{"compound": "inverse perovskite Ca3PbO", "method": "GGA-PBE", "highest zone-center phonon frequency of the computed cell [cm-1]": 269.4}
{"compound": "ScGaN2", "space_group": "P4/mmm", "method": "GGA-PBE", "highest zone-center phonon frequency of the computed cell [cm-1]": 604.0}
{"compound": "TiO2", "space_group": "P3221", "method": "GGA-PBE", "highest zone-center phonon frequency of the computed cell [cm-1]": 953.0}
{"compound": "cubic ordered GaSb0.25As0.75", "space_group": "P-43m, #215", "method": "GGA-PBE", "highest zone-center phonon frequency of the computed cell [cm-1]": 236.6, "mixing energy relative to GaAs and GaSb in the F-43m structure [meV/atom]": 24.85}